1. F6InNa3 (space group No. 225), pressure: 10 GPa: HSE06@PBE calculated band gap 7.3 eV
2. ordered Sn1.5Ge1.5N4 (space group No. 146): PBE0@PBE calculated band gap 2.1 eV
3. MoO3, ultrathin sheet: TPSS calculated band gap 2.0 eV
4. Al4AsIn2PSb4 (space group No. 156): WC calculated band gap 0.0 eV
5. Al3C4Ta2 (space group No. 194), -1% (11-20) biaxial strain: DFT-PBEsol calculated band gap 0.0 eV
6. AlGaInN3 (space group No. 156): AM05 calculated band gap 1.4 eV
7. CoMgO2 (space group No. 166): DFT-PBEsol calculated band gap 0.0 eV
8. ordered Ga0.75Al0.25P (space group No. 38): HSE06@PBE calculated band gap 2.3 eV
9. T-phase BiFeO3: hybrid DFT (HSE06) calculated band gap 3.4 eV
10. CdSeSnTe (space group No. 6), keeping the SnGeSeTe lattice: hybrid DFT (HSE06) calculated band gap 0.0 eV
11. corundum O3V2 (space group No. 167), uniaxially strained by -1.2% along [0001]: DFT-PBEsol calculated band gap 0.0 eV; vs measured: unstrained O3V2 (phase not stated): band gap = 0.66 eV (low-temperature insulating phase)
12. CNTiV (space group No. 160), uniaxially strained by -1% along [0001]: DFT (LDA) calculated band gap 0.0 eV